Zn on Ga's site at the P core of the 30° Shockley partial in GaP (space group F-43m) (Burgers vector 1/6⟨112⟩, line along ⟨110⟩, glide plane (111), core structure: glide set, with its core atoms paired along the line, one defect per 15.4 Å of line) was studied in HSE06 on r2SCAN geometries (remark: the same calculation in r2SCAN missed its lab check in Si; includes the potential of a charged line, which depends on the cell), where its segregation energy to the dislocation with EF at VBM + 0.36 eV, sign chosen so that positive means attraction equals 0.45 eV and its segregation energy to the dislocation with EF at VBM + 1.34 eV, sign chosen so that positive means attraction equals 0.45 eV.
Within DD-RSH-CAM, interstitial molybdenum in Al7BN8 (space group Cm, no. 8) (chemically ordered alloy) (remark: a lower state may be missing; a further charge may be stable; this method missed its lab check) is found to have a highest stable defect charge state of 5 e.
the complex between the products RhBr(CO)2 and HCl of the gas-phase RhCl(CO)2 + HBr protolysis (multiplicity: singlet) was studied in ωB97X-D3(BJ), where its H-Cl internuclear distance for the bond formed in going from reactants to products equals 1.32 angstrom and its bond order (Mayer) of the H–Cl bond formed on going from reactants to products equals 0.84.
the gas-phase dissociative ionization e⁻ + V(NtBu)F3 → VF3 + NtBu⁺ (rearranged) + 2 e⁻ was studied in B2GP-PLYP-D3(BJ)//ωB97X-D3(BJ) (remark: not checked against measurements; the double hybrid and the other functionals disagree), where its 0 K thermochemical limit for the reaction equals 10.74 eV.
Within HSE06 ΔSCF, an O atom (bonded to 1 O at 1.45 Å, 1 Si at 1.75 Å and 1 Hf at 2.33 Å; bonded to the added O; 1.7 Å into the amorphous SiO2 from the interface) at interstitial O (charge 0; 2.2 Å into the amorphous SiO2 from the interface) in a stack of a-HfO2 on a-SiO2 (remark: atoms' shifts narrowly missed their lab check; one small model of the interface) is found to have a ΔEB(O 1s) relative to the same atom in the defect-free system of 1.58 eV.
the reaction of H3O⁺(aq) with the SiGe model cluster Ge(OH)3-SiH3 that hydrolyzes the Ge–Si bond (3 additional explicit water molecules, 1 M etchant, dissociative pathway) was studied in r2SCAN-D4/SMD//B3LYP-D4 (remark: this method missed its lab check; no saddle was found, so a constrained structure stands in for it; probably too high, as the hydronium must stay beside the bond), where its ΔG(TS2, Ge–O formation + H transfer) vs. separated reactants at 25 °C equals 172.1 kJ/mol.
A surface O atom (bonded to H and Hf, and to Al of the adsorbate; level with the adsorbate-free surface's top heavy atom) beside the adsorbed product of the step O-H* + AlMe2(OiPr) → O-AlMe(OiPr)* + CH4 on (-111)-oriented monoclinic HfO2 with a hydroxylated surface holding 2.3 terminal OH, 2.3 bridged OH and 2.3 H2O per square nanometre (surface concentration Γ = 0.76 nm⁻²) was studied in HSE06 ΔSCF on r2SCAN+rVV10 geometries (remark: its lab check passed, but had no case like this; the product may have lower forms), where its binding energy Eb of the oxygen 1s level with respect to the vacuum level of the surface without adsorbates (calibrated to one measured line) equals 537.04 eV and its O 1s CLS relative to the substrate component equals 2.31 eV.
A random distribution of Mg on the Ta sublattice of tantalum metal (Ta) (space group Im-3m, no. 229) (c = 12.0/100 per lattice site, no phonons, direction-averaged) was studied in r2SCAN + Kubo-Greenwood on PBEsol geometries, where its residual (zero-temperature) resistivity equals 60.5 uOhm cm and its specific residual resistivity of the defects ρ0/c equals 5.0 μΩ cm per % of sites.
Within r2SCAN, a Zn atom (bonded to 4 O; 2.02 Å from the defect) at an O vacancy holding one H (charge -1; as H on metal; the missing O was bonded to 2 In, 1 Ga and 1 Zn; nearest metals Zn at 2.0 Å, In at 2.2 Å, In at 2.3 Å, Ga at 2.5 Å and Ga at 3.3 Å) in amorphous In-Ga-Zn oxide (In:Ga:Zn = 4:1:1) (remark: not checked against measurements; a learned potential made the glass; it may ionize in a larger cell; metals trap two of the electrons, and in HSE06 such forms are almost never as stable as charge +1; without the cell's charged background, about 0.2 eV higher per unit of positive charge; with the core hole its sign may differ) is found to have a Zn 1s binding energy shift in the initial-state approximation, relative to the Zn mean in the pristine film of 0.30 eV and an initial-state zinc 1s core-electron binding energy minus that of the same atom without the defect of -0.20 eV.
Within HSE06, N on Se's site in rock-salt PbSe (space group Fm-3m) is found to have a shortest N–Pb bond length, q = -1 of 2.29 angstrom and a displacement of N from the lattice site in charge state -1 of 0.46 angstrom.
Within PBEsol ΔSCF on r2SCAN geometries, scandium on the boron site in c-boron nitride (charge 0, atom: B with 4 N at 1.53 to 1.57 Å, 5.1 Å from the defect) (remark: such values missed their lab check, which had only other elements) is found to have an EB(B 1s) − EB(B 1s, perfect crystal) of -0.11 eV.
the reaction Al(acac)(CH3)2* → Al(CH3)2* + acac* on Co(0001) (acac: acetylacetonate) was studied in harmonic transition-state theory on rev-vdW-DF2 (remark: this method missed its lab check on barriers; a lower path, on which other bonds change too, may exist; only an estimate, as no saddle converged; further bonds break past the saddle), where its log10 of the forward rate constant in s⁻¹ at 200 °C equals 0.4, its log10 of the forward rate constant in s⁻¹ at 300 °C equals 2.5, its log10 of the forward rate constant in s⁻¹ at 400 °C equals 4.0, its log10 kb (s⁻¹ per site, unit coverages) at 300 °C equals 7.4 and its log10 of the reactive sticking coefficient at 300 °C equals -6.4.
Within binary-encounter-Bethe (BEB) theory on G0W0 levels//ωB97X-D3(BJ), gaseous ZrCl(OMe)2 (name: chlorodimethoxozirconium) (remark: not checked against measurements) is found to have a total electron ionization cross section at 8 eV of 0.237 Å², a total electron ionization cross section at 10 eV of 0.594 Å², a total electron ionization cross section at 12 eV of 1.30 Å², a total electron ionization cross section at 15 eV of 3.45 Å², a total electron ionization cross section at 20 eV of 7.33 Å² and a total electron ionization cross section at 30 eV of 12.7 Å².
Within r2SCAN molecular dynamics, one impact of a neutral 50 eV Ar atom on α-cristobalite SiO2(101) with 4.9 single silanols per nm², after adding 4.9 HCl per nm² (incident along the normal, aimed at a point 0.1 Å from the highest Si atom, on a line that passes 1.42 Å from Cl 2.3 Å above the top and 0.07 Å from H 0.8 Å above the top, slab at 0 K, depths below the host's highest atom, negative above it) (remark: one trajectory, not a mean) is found to have a net potential-energy increase ΔEp after 27.3 fs of 5.13 eV, a net potential-energy increase ΔEp after 33.3 fs of 12.70 eV, a net potential-energy increase ΔEp after 79.1 fs of 17.29 eV, a net potential-energy increase ΔEp after 199.3 fs of 17.23 eV, a net potential-energy increase ΔEp after 354.4 fs of 12.20 eV and a net potential-energy increase ΔEp after 501.3 fs of 9.69 eV.
Within HSE06, the silicon-gold pair (Si_{i}–Au_{Si}) in diamond cubic elemental silicon (net spin moment: 1 μB for charge 0, 0 μB for charge -1, metastable defect configuration for charge -1) (remark: it has rearranged away from the named sites; one charge is never the lowest (negative U); such values missed their lab check) is found to have a Franck–Condon shift dFC in charge state 0, from the geometry of charge state -1 of 0.01 eV, a S (q = 0, from the q = -1 geometry) of 0.23, an effective mode energy in charge state 0, one-dimensional 0/-1 configuration coordinate of 33 meV, a Franck–Condon shift dFC in charge state -1, from the geometry of charge state 0 of 0.01 eV, a S (q = -1, from the q = 0 geometry) of 0.23 and an effective mode energy in charge state -1, one-dimensional 0/-1 configuration coordinate of 33 meV.
Within rev-vdW-DF2, Si2H6(ad) on a Mo(321) slab preloaded with 1.8 acac ligands per nm² (1.67 nm² cell, acac: acetylacetonate) (remark: this method missed its lab check on clean surfaces; an adsorbed state may be short-lived; only a state on top of the layer, and a chemisorbed one may have been missed; it may split as it lands; the layer has a lower arrangement that the search missed) is found to have an adsorption energy E_ads (negative = bound) of -0.40 eV.